Computed values

Within DFT (PBEsol), Li₂SOH₂ [Pmn2₁] (remark: doubtful: two programs disagree under PBEsol) is found to have a highest zone-center phonon frequency of the computed cell of 3576 1/cm.
SrCa₃O₄ [Pm-3m] was studied in DFT (PBEsol), where its highest zone-center phonon frequency of the computed cell equals 394.5 1/cm and its mixing enthalpy with respect to Fm-3m SrO and Fm-3m CaO equals 41.20 meV atom⁻¹.
Within MEAM (force field), MnCoNi₄ [Pmm2] is found to have a highest zone-center phonon frequency of the computed cell of 310.1 1/cm.
InGa₃As₂P₂ [Amm2] was studied in DFT (PBEsol), where its highest zone-center phonon frequency of the computed cell equals 338.0 1/cm.
Cd₃HgSe₄ [Cm] was studied in Stillinger-Weber (force field), where its highest zone-center phonon frequency of the computed cell equals 253.7 1/cm and its mixing enthalpy with respect to P63mc CdSe and P63mc HgSe equals 0.095 meV atom⁻¹.
Within PET-OMat-S (machine-learned potential), β-NaS [P63/mmc] is found to have a highest zone-center phonon frequency of the computed cell of 432.2 1/cm.
SrAs₂SeS₃ [P1] was studied in r2SCAN meta-GGA, where its highest zone-center phonon frequency of the computed cell equals 413.9 1/cm and its mixing enthalpy with respect to P1 SrAs₂S₄ and P1 SrAs₂Se₄ equals -1.797 meV atom⁻¹.
AlInGaAsP2 [C2221] was studied in HSE06 hybrid DFT, where its highest zone-center phonon frequency of the computed cell equals 428.1 1/cm and its mixing enthalpy with respect to I-4m2 In₂GaAsP₂ and I-4m2 Al₂GaAsP₂ equals 0.112 meV atom⁻¹.
Within PET-OMat-S+D3(BJ) (machine-learned potential), HfSnS₄ [Cm] is found to have a highest zone-center phonon frequency of the computed cell of 356.9 1/cm.
Hf₂SnGeO₈ [I-4m2] was studied in r2SCAN meta-GGA, where its highest zone-center phonon frequency of the computed cell equals 890.5 1/cm and its mixing enthalpy with respect to I41/amd HfGeO₄ and I41/amd HfSnO₄ equals 11.26 meV atom⁻¹.
Nb3Mo2Ru [P4/mmm] was studied in PET-OMat-S (machine-learned potential), where its highest zone-center phonon frequency of the computed cell equals 261.2 1/cm.
K2PbF6 [P-3m1] was studied in DFT (PBEsol), where its highest zone-center phonon frequency of the computed cell equals 498.4 1/cm.